Simulation summary

According to r²SCAN+rVV10, the reaction CH3* + H* → CH4(g) (recombinative desorption) at two neighbouring atoms of a step's edge (Ge-CH3 and Ge-H) on otherwise H-covered Si(001)-2×1 with unrebonded SB steps (4.73 nm² cell) (remark: not checked against measurements; a state with two lone dangling bonds may have a lower, spin-polarized form; its electronic state is in doubt) has a reaction energy (to the separated products) of 1.26 eV, a reaction energy (to the adsorbed products, before desorption) of 1.12 eV and a desorption energy of the gaseous product of 0.14 eV.

According to rev-vdW-DF2//r²SCAN+rVV10, the reaction O-H* + Ru(EtCp)(dmpd) → O-Ru(dmpd)* + EtCpH (Ru(EtCp)(dmpd) = (2,4-dimethylpentadienyl)(ethylcyclopentadienyl)ruthenium) on methylated amorphous SiO$_2$ as a model for SiOCH, with 2.8 Si–CH$_3$ nm⁻² and 1.4 OH nm⁻² (1.45 nm² surface unit cell) (remark: not checked against measurements; one patch of a glass that a learned potential made; the slab may have a lower form) has a reaction energy (from the separated reactants to the adsorbed products) of 0.31 eV, a reaction energy (from the separated reactants to the separated products) of 1.82 eV and a desorption energy of the gaseous product of 1.52 eV.

At the rev-vdW-DF2 level, the reaction CHCCC* → CHC* + C2* on Al-terminated Al3Ta(110) (remark: not checked against measurements) shows a reaction energy (each species adsorbed separately) of 0.51 eV.

At the optB88-vdW//rev-vdW-DF2 level, the surface reaction Mo(NH$_2$)Br$_2$(ads) → MoBr$_2$(ads) + NH$_2$(ads) on Mo/N-terminated β-Mo$_2$N(001) (remark: this method puts whole depositions too far uphill) shows a reaction energy (each species adsorbed separately) of 0.03 eV.